DFT results

crystal & space group & system & theory & remark & result \\
\hline
Eu$_4$H$_9$ & I4/mmm & - & HSE06 & - & volume 14 Å³/atom \\
MgZn4Te5 & P3m1 & - & NEVPT2 & - & energy of Co²⁺'s ⁴T1(F) band 0.683 eV; energy of Co²⁺'s ⁴T1(P) band 2.26 eV \\
InSbSe & Pm & - & r²SCAN & - & electronic permittivity by r2SCAN 7.80 \\
Y$_5$Ge$_4$ & Cmce & - & r²SCAN & - & shear modulus 30 GPa; Young's modulus 80 GPa \\
Bi$_{11}$NiF$_{36}$ & C2 & - & PBEsol & - & energy of formation -2.3 eV/atom \\
Ba2SrB18 & P4/mmm & - & r²SCAN & - & density 4.04 g/cm³; energy above competing phases 2 meV/atom; cohesive energy 6.10 eV/atom; states at Fermi level 0.01 per eV per atom \\
Li$_3$MnNb$_4$O$_{12}$ & P1 & - & r²SCAN & - & bulk modulus 138 GPa \\
SrSc$_2$O & R-3m & - & r²SCAN & - & shear modulus 23 GPa; Young's modulus 60 GPa \\
Zr$_2$Au$_3$Al$_4$ & Cmce & (110) face & r²SCAN & - & work function 4.3 eV \\
Tb3Mn2C6 & P63/m & - & r²SCAN & 4f moments left out & largest atomic moment 2.34 μB; magnetisation 0.24 T; size of the spin polarisation at Fermi level 1 %; lead of parallel spins over the best other order 70 meV per magnetic atom \\
InGa26N27 & Fm-3m & - & r²SCANh & - & calculated band gap 1.9 eV \\
CaNb$_3$O$_6$ & Immm & - & r²SCAN & - & largest atomic moment 0.18 μB; magnetisation 0.00 T; lead of parallel spins over the best other order -9 meV per magnetic atom \\
Ce3Pt4 & R-3 & - & r²SCAN & - & density 12.83 g/cm³; energy above competing phases 4 meV/atom; cohesive energy 6.13 eV/atom; states at Fermi level 1.30 per eV per atom \\
TiPtZn$_2$ & Cmcm & neutral zinc vacancy defect (Vac$_{Zn}$), Zn-rich chemical potentials & r²SCAN & - & defect formation energy 1.4 eV \\
MgZr$_3$N$_4$ & I4/mmm & - & PBEsol & - & shear modulus 173 GPa; Young's modulus 420 GPa \\
Tb$_2$Cu$_3$Ga$_5$ & P-4m2 & - & r²SCAN & - & volume 17 Å³/atom \\